Computed values

TiCrMn in I4mm, #107 by r2SCAN meta-GGA → density ρ 6.865 g cm⁻³, nearest-neighbor distance averaged over all atoms 2.470 Å, cell length a 2.883 Å, cell length c 9.012 Å, mean Cr–neighbor distance (14 nearest neighbors) 2.695 Å
Co₃Pt in P4/mmm, #123 by EAM (force field) → bulk modulus B 187 GPa
AgGaS2 in P-4m2 by optPBE-vdW → E_f -0.58 eV/atom; vs observed: AgGaS2 (I-42d): formation enthalpy = -302.8 kJ/mol (298 K, EMF)
MgPbBi₂ in P4/mmm, #123 by PET-OMat-S (machine-learned potential) → E_f 0.00 eV/atom
LaAuIn₃ in I4mm, #107 by HSE06 hybrid DFT → atomic volume 25.5 Å^3/atom
Ba₂H₂O₂BrCl in P3m1, #156, (2,2) superlattice by PBEsol+D3(BJ) → m_e* 0.40 m_0
Y3Ru2Cd in P4/mmm by DFT (PBEsol) → atomic volume 21.0 Å^3/atom
Cu2SiGeAs2S2 in R3m, 1 + 1 superlattice by MACE-MPA-0 (machine-learned potential) → Hill-averaged shear modulus G_H 27.34 GPa, aggregate Young's modulus Y (VRH) 71.79 GPa, C11 105.7 GPa, C12 50.75 GPa, C13 33.61 GPa, C33 127.8 GPa
TaAs in I41md by DFT (PBEsol) → theoretical E_g 0.00 eV
TlKS in Pnma, #62 by r²SCAN0 → theoretical E_g 2.83 eV
ZnSnTe₂ in R-3m, #166, (1,1) superlattice by DFT (PBEsol) → theoretical E_g 0.00 eV
CsTlPdSe₂ in Imm2, #44 by HSE06 hybrid DFT → theoretical E_g 1.30 eV
TiCoRhSi in Cmmm, #65, (2,2) superlattice by r2SCAN meta-GGA → density of states within about 0.4 eV of the Fermi energy 0.600 states/eV per atom
MoN2 in P-6m2 by DFT (PBEsol) → E_f -0.55 eV/atom
Ti2Zn3Rh3 in R-3m, 2 + 2 superlattice by PET-OMat-S (machine-learned potential) → atomic volume 14.6 Å^3/atom
Ti2AlO in P63/mmc by r2SCAN meta-GGA → theoretical E_g 0.00 eV